[r²SCAN+rVV10] H-passivated Ge(100)-(2×1), each dimer atom bonded to one H, reaction Ge-H* + BCl3 → Ge-Cl* + BHCl2 (ligand's swap with surface hydrogen), in-plane supercell area 1.28 nm²: TS distance between the Ge and Cl atoms that become bonded = 2.80 angstrom, TS distance between the B and H atoms that become bonded = 1.26 angstrom, R(Ge-H) in the transition-state geometry, bond broken = 1.87 angstrom, R(B-Cl) in the transition-state geometry, bond broken = 1.89 angstrom, lower bound on ν‡ (imaginary mode, absolute value) = 141 cm^-1